{"formula": "Ga2MoO5", "sg": "C2/m", "xc": "DFT-r2SCAN", "heat of formation [eV atom⁻¹]": -1.83}
{"formula": "ZnPt3S4", "sg": "No. 218", "xc": "r2SCAN+rVV10", "heat of formation [eV atom⁻¹]": -0.61}
{"formula": "Eu(SH)Br", "sg": "No. 186", "xc": "r2SCAN+rVV10", "bulk elastic modulus [GPa]": 15}
{"formula": "Al2ZrN3", "sg": "No. 160", "xc": "DFT-r2SCAN", "ρ [g/cc]": 4.67, "energy above the lowest-energy combination of other phases [meV/atom]": 69, "cohesive energy [eV atom⁻¹]": 6.21, "density of states at the Fermi energy [per eV per atom]": 0.04}
{"formula": "KTmAgO2", "sg": "No. 11", "xc": "DFT-r2SCAN", "remark": "4f moments left out", "net magnetic moment μ [Bohr magnetons per atom]": 0.00}
{"formula": "GaRhSb2O8", "sg": "No. 44", "xc": "r2SCANh", "net magnetic moment μ [Bohr magnetons per atom]": 0.00}
{"formula": "AgTiO2", "sg": "No. 194", "xc": "r2SCAN+U", "ρ [g/cc]": 5.29, "energy above the lowest-energy combination of other phases [meV/atom]": 290, "density of states at the Fermi energy [per eV per atom]": 0.31}
{"formula": "cobalt monoxide", "sg": "No. 12", "case": "transition: Curie", "xc": "r2SCAN linear response", "mean-field Curie temperature from linear-response theory [K]": 431, "energy width of the spin-wave dispersion from a linear-response (LR) calculation [meV]": 112}
{"formula": "Mn5CP2", "sg": "No. 53", "xc": "r2SCAN+rVV10", "maximum local magnetic moment [Bohr magnetons]": 3.34, "magnetisation μ0M [T]": 0.12, "absolute value of the spin polarization at EF [%]": 42}
{"formula": "NiCoSe4", "sg": "No. 10", "xc": "r2SCAN+DMFT at 600 K with a fixed double counting", "proportion of states on the magnetic ions at the poorer edge of the DMFT band gap, defined as 0 if the gap is absent or set by a broad band [%]": 0.00}
{"formula": "BiSb2S5", "sg": "No. 5", "xc": "r2SCAN+rVV10", "cell volume per atom [Å^3/atom]": 25.1}
{"formula": "LiCaP", "sg": "No. 129", "xc": "LAK", "ρ [g/cc]": 2.25, "energy above the lowest-energy combination of other phases [meV/atom]": 15}
{"formula": "PtIrBr7", "sg": "No. 148", "xc": "r2SCAN+rVV10", "net magnetic moment μ [Bohr magnetons per atom]": 0.00}
{"formula": "Ta2Zn4N", "sg": "No. 149", "xc": "DFT-r2SCAN", "heat of formation [eV atom⁻¹]": -0.27}
{"formula": "In2BiSb", "sg": "No. 10", "xc": "r2SCAN+rVV10", "cell volume per atom [Å^3/atom]": 34.7}
{"formula": "Ni2In4O9", "sg": "No. 63", "xc": "r2SCAN+U", "maximum local magnetic moment [Bohr magnetons]": 1.03, "magnetisation μ0M [T]": 0.00, "energy of the lowest non-ferromagnetic order relative to the ferromagnetic state [meV per magnetic atom]": -18}
{"formula": "CrRuSbO7", "sg": "No. 63", "xc": "r2SCAN+U+rVV10", "ρ [g/cc]": 5.28, "energy above the lowest-energy combination of other phases [meV/atom]": 206}
{"formula": "YThFe4B4", "sg": "No. 123", "xc": "DFT-r2SCAN", "shear modulus of elasticity [GPa]": 84, "E-modulus [GPa]": 213}
{"formula": "Ta7C", "sg": "No. 12", "xc": "DFT-r2SCAN", "ρ [g/cc]": 15.98, "energy above the lowest-energy combination of other phases [meV/atom]": 74, "cohesive energy [eV atom⁻¹]": 8.11, "density of states at the Fermi energy [per eV per atom]": 0.85}
{"formula": "HgCdO2", "sg": "No. 14", "case": "(11-1) facet", "xc": "r2SCAN+rVV10", "surface formation energy [J m⁻²]": 0.75}
{"formula": "Sr3SnOS4", "sg": "No. 217", "xc": "DFT-r2SCAN", "heat of formation [eV atom⁻¹]": -1.99}
{"formula": "Ga2SiS5", "sg": "No. 84", "xc": "r2SCAN+rVV10", "ρ [g/cc]": 3.15, "energy above the lowest-energy combination of other phases [meV/atom]": 18, "cohesive energy [eV atom⁻¹]": 4.06}
{"formula": "Hf3BN5", "sg": "No. 62", "xc": "r2SCAN+rVV10", "calculated band gap [eV]": 1.70}
{"formula": "MgRu2Te5", "sg": "No. 14", "case": "spin-restricted", "xc": "DFT-r2SCAN", "ρ [g/cc]": 7.25, "cohesive energy [eV atom⁻¹]": 3.68}
{"formula": "Li5NbO4", "sg": "No. 59", "xc": "DFT-r2SCAN", "heat of formation [eV atom⁻¹]": -1.90}
{"formula": "Co7Ge2", "sg": "No. 229", "xc": "DFT-r2SCAN", "maximum local magnetic moment [Bohr magnetons]": 2.03, "magnetisation μ0M [T]": 1.30, "absolute value of the spin polarization at EF [%]": 43, "energy of the lowest non-ferromagnetic order relative to the ferromagnetic state [meV per magnetic atom]": 96}
{"formula": "NaNi4O8", "sg": "No. 12", "case": "(30-1) facet", "xc": "DFT-r2SCAN", "surface formation energy [J m⁻²]": 0.88}
{"formula": "KTiTe2", "sg": "No. 8", "xc": "r2SCAN+rVV10", "heat of formation [eV atom⁻¹]": -1.04}
{"formula": "Zn2AsN3", "sg": "No. 44", "xc": "DFT-HSE06", "calculated minimum direct band gap [eV]": 1.83}
{"formula": "Ga2IrO6", "sg": "P321", "xc": "DFT-r2SCAN", "calculated band gap [eV]": 0.63}
{"formula": "PbAlF7", "sg": "Imma", "xc": "DFT-r2SCAN", "cell volume per atom [Å^3/atom]": 15.1}
{"formula": "Y2ScFe6Os3B6", "sg": "No. 21", "xc": "DFT-r2SCAN", "calculated band gap [eV]": 0.00}